DFT results

We ran HSE on the W_Mo-V_Se defect pair in a free-standing 2H-MoSe2 monolayer and found that its stable charge state at midgap Fermi level is 0.00 e, its maximum stable defect charge q_max is 0.00 e and its minimum stable charge state is -1 e.
We ran HSE on Ti adatom on free-standing monolayer 2H-MoTe2 and found that its stable charge state at midgap Fermi level is 1 e, its maximum stable defect charge q_max is 2 e and its minimum stable charge state is -1 e.
We ran HSE on silver on the boron site in freestanding monolayer h-BN and found that its stable charge state at midgap Fermi level is 0.00 e, its maximum stable defect charge q_max is 0.00 e and its minimum stable charge state is -1 e.
When substitutional Nb on the Se site in freestanding 2H-WSe2 monolayer is calculated with r2SCAN+rVV10, the stable charge state at midgap Fermi level is 0.00 e.
When substitutional Ru on the S site in freestanding 2H-WS2 monolayer is calculated with rev-vdW-DF2, the stable charge state at midgap Fermi level is 0.00 e.
We ran dielectric-dependent range-separated hybrid r2SCAN on the Mo vacancy–H adatom complex in freestanding monolayer 2H-MoS2 and found that its stable charge state at midgap Fermi level is 0.00 e, its maximum stable defect charge q_max is 1 e and its minimum stable charge state is -2 e.
We ran rev-vdW-DF2 on O2 group replacing one Se atom in a suspended 1T-PtSe2 monolayer and found that its stable charge state at midgap Fermi level is 0.00 e.
When substitutional H on the Se site in freestanding InSe monolayer is calculated with HSE, the stable charge state at midgap Fermi level is 1 e, the maximum stable defect charge q_max is 1 e and the minimum stable charge state is -1 e.
We ran dielectric-dependent range-separated hybrid r2SCAN on freestanding 1T-HfSe2 monolayer with one Se adatom (remark: a charge is only barely stable) and found that its stable charge state at midgap Fermi level is 0.00 e, its maximum stable defect charge q_max is 2 e and its minimum stable charge state is -2 e.
We ran dielectric-dependent range-separated hybrid r2SCAN on Ge_Sn in free-standing puckered monolayer SnSe and found that its stable charge state at midgap Fermi level is 0.00 e and its q of the only stable charge state is 0.00 e.
We ran HSE on a vacancy of S beside a vacancy of S in free-standing monolayer PdS2 (pentagonal) and found that its stable charge state at midgap Fermi level is 0.00 e, its maximum stable defect charge q_max is 1 e and its minimum stable charge state is -1 e.
When Bi_ad on free-standing ML GaSe is calculated with HSE, the stable charge state at midgap Fermi level is 0.00 e, the maximum stable defect charge q_max is 1 e and the minimum stable charge state is 0.00 e.